With r2SCAN+U, we obtain for Fe4Mn2O15P3 (C2/c, monoclinic) a G of 54 GPa and a Young modulus of 144 GPa.

Calculations on InAlSe2 (C2/c) with r2SCAN+rVV10 yield an E_f of -0.79 eV/atom.

With r2SCAN+rVV10, we obtain for Ag3Sb3Sc2 (Cmcm, orthorhombic) a density of 7.20 g/cc, an E_compound − E_competing phases of 58 meV atom⁻¹, a cohesive energy of 3.80 eV/atom and a total density of states (TDOS) at EF of 0.29 per eV per atom.

With r2SCAN, we obtain for MoO6ScSr3 (R-3c, rhombohedral) a net magnetic moment μ of 0.00 μB/atom.

Calculations on a (001)-oriented B12H9Mg surface (C2/m, monoclinic) with r2SCAN yield an E_vac − E_VBM of 5.98 eV.

With r2SCAN, we obtain for IrSiP (Pmn21) a volume per atom of 15.2 Å3/atom.

Calculations on Ru2Se4Sn (P1, triclinic) with r2SCAN+rVV10 yield an E_f of -0.32 eV/atom.

With r2SCAN, we obtain for AlLa2O4 (P6_3/mmc, hexagonal) a net magnetic moment μ of 0.00 μB/atom.

With r2SCAN, we obtain for a (102)-oriented Al2CoMn surface (P4/mmm, tetragonal) a γ_surf of 1.94 J m-2.

Calculations on Co2CuInMnSi (Cm, monoclinic) with r2SCAN yield an E_f of -0.14 eV/atom.

With r2SCAN, we obtain for Au (Fm-3m) an Au d-band centre (occupied states only) of -4.28 eV.

Calculations on BiGaZr5 (I4/mmm, tetragonal) with r2SCAN yield a net magnetic moment μ of 0.00 μB/atom.